| formula | symmetry | method | absorption cross section per unit volume of a small sphere in water from 400 to 700 nm [μm²/μm³] | absorption cross section per unit volume of a small sphere in water from 700 to 1350 nm [μm²/μm³] |
|---|---|---|---|---|
| Pt3Tl2 | P63/mmc | r²SCAN | 13 | 3.6 |